crystal & system & theory & remark & result \\
\hline
a-GaZnO (Ga:Zn = 1:1) & O atom (bonded to 2 Ga and 2 Zn; to 2 Ga and 1 Zn without the defect; 2.69 Å from the defect) at an O vacancy (charge +2; the missing O was bonded to 1 Ga and 3 Zn; nearest metals Zn at 2.0 Å, Zn at 2.3 Å, Zn at 2.5 Å, Ga at 3.2 Å and Ga at 3.2 Å) & LAK on r2SCAN geometries & such values missed their lab check; a learned potential made the glass; includes a lasting rearrangement of the glass & nuclear quadrupole coupling constant C_Q of ¹⁷O 2.77 MHz \\
amorphous oxide with a metal composition of In:Ga:Zn = 3:1:1 & O atom (bonded to 2 In, 1 Ga and 1 Zn at 1.84 to 2.23 Å), non-defective cell, melt-quench realization 4 & LAK on r2SCAN geometries & such values missed their lab check; a learned potential made the glass & nuclear quadrupole coupling constant C_Q of ¹⁷O 2.46 MHz \\
a-InGaZnO4 (cooling rate 3 K/ps) & O atom (bonded to 2 In and 2 Ga; to 2 In and 1 Ga without the defect; 3.41 Å from the defect) at an O vacancy holding one H (charge +1; as H on metal; the missing O was bonded to 2 Ga and 1 Zn; nearest metals Ga at 1.8 Å, Ga at 2.0 Å, Zn at 2.7 Å, Zn at 2.9 Å and Zn at 3.2 Å) & LAK on r2SCAN geometries & such values missed their lab check; a learned potential made the glass & nuclear quadrupole coupling constant C_Q of ¹⁷O -2.26 MHz \\
a-InGaO (In:Ga = 1:2) & O atom (bonded to 1 In and 3 Ga; 3.11 Å from the defect) at an O vacancy holding one H (charge +1; as H on metal; the missing O was bonded to 1 In and 2 Ga; nearest metals Ga at 1.9 Å, Ga at 2.0 Å, In at 2.3 Å, In at 3.3 Å and Ga at 3.5 Å) & HSE06 on r2SCAN geometries & such values missed their lab check; a learned potential made the glass & nuclear quadrupole coupling constant C_Q of ¹⁷O 1.95 MHz \\
amorphous oxide with a metal composition of In:Ga:Zn = 10:1:1 & O atom (bonded to 4 In; 3.29 Å from the defect) at an O vacancy (charge 0; the missing O was bonded to 4 In; nearest metals In at 1.9 Å, In at 2.1 Å, In at 2.3 Å, In at 2.3 Å and In at 3.4 Å) & LAK on r2SCAN geometries & such values missed their lab check; a learned potential made the glass & nuclear quadrupole coupling constant C_Q of ¹⁷O -1.49 MHz \\
amorphous In-Ga-Zn oxide (In:Ga:Zn = 1:1:2) & O atom (bonded to 1 In and 2 Ga; 3.11 Å from the defect) at an O vacancy holding two H (charge 0; as two H on metals; the missing O was bonded to 1 In and 3 Zn; nearest metals Zn at 1.8 Å, In at 2.1 Å, Zn at 2.1 Å, Zn at 2.6 Å and Zn at 3.5 Å) & DFT-r2SCAN & such values missed their lab check; a learned potential made the glass & nuclear quadrupole coupling constant C_Q of ¹⁷O -4.17 MHz; electric field gradient asymmetry parameter 0.55 \\
amorphous Ga2O3 & O atom (bonded to 3 Ga; 3.27 Å from the defect) at an O vacancy holding two H (charge 0; as two H on metals; the missing O was bonded to 4 Ga; nearest metals Ga at 1.8 Å, Ga at 2.1 Å, Ga at 2.2 Å, Ga at 2.3 Å and Ga at 3.2 Å) & DFT-r2SCAN & such values missed their lab check; a learned potential made the glass & nuclear quadrupole coupling constant C_Q of ¹⁷O 5.53 MHz; electric field gradient asymmetry parameter 0.54 \\
a-InZnO (In:Zn = 1:2) & O atom (bonded to 2 In and 1 Zn at 1.94 to 2.10 Å), non-defective cell, melt-quench realization 2 & r2SCAN with semicore states & such values missed their lab check; a learned potential made the glass & nuclear quadrupole coupling constant C_Q of ¹⁷O -3.78 MHz \\
amorphous oxide with a metal composition of In:Ga:Zn = 4:2:3 & O atom (bonded to 2 In and 2 Zn at 1.90 to 2.48 Å), non-defective cell, melt-quench realization 6 & HSE06 on r2SCAN geometries & such values missed their lab check; a learned potential made the glass & nuclear quadrupole coupling constant C_Q of ¹⁷O 2.39 MHz \\
amorphous oxide with a metal composition of In:Ga:Zn = 1:1:4 & O atom (bonded to 1 Ga and 3 Zn; 3.87 Å from the defect) at interstitial H (charge -1; as H on metal; nearest metals Zn at 1.6 Å, Zn at 1.7 Å, Zn at 2.9 Å, Ga at 3.2 Å and In at 3.5 Å) & DFT-r2SCAN & such values missed their lab check; a learned potential made the glass; usually not the lowest form at this charge; includes a lasting rearrangement of the glass & nuclear quadrupole coupling constant C_Q of ¹⁷O -2.34 MHz; electric field gradient asymmetry parameter 0.60 \\
amorphous oxide with a metal composition of In:Ga:Zn = 2:1:1 & O atom (neighbours Ga at 1.86 Å (which has 4 O), Ga at 1.97 Å (5 O), In at 2.11 Å (6 O); 2.4 Å from the defect) at an O vacancy (charge 0; the missing O was bonded to 2 Ga and 1 Zn; nearest metals Zn at 1.5 Å, Ga at 1.6 Å, Ga at 2.3 Å, Ga at 2.5 Å and Ga at 3.4 Å) & HSE06 on r2SCAN geometries & such values missed their lab check; a learned potential made the glass & nuclear quadrupole coupling constant C_Q of ¹⁷O 5.09 MHz; electric field gradient asymmetry parameter 0.54 \\
a-InGaO (In:Ga = 3:1) & O atom (bonded to 4 In; 3.62 Å from the defect) at an O vacancy holding two H (charge 0; as two H on metals; the missing O was bonded to 3 In; nearest metals In at 1.9 Å, In at 2.1 Å, In at 2.1 Å, In at 3.7 Å and In at 3.7 Å) & DFT-r2SCAN & such values missed their lab check; a learned potential made the glass & nuclear quadrupole coupling constant C_Q of ¹⁷O 3.05 MHz; electric field gradient asymmetry parameter 0.59 \\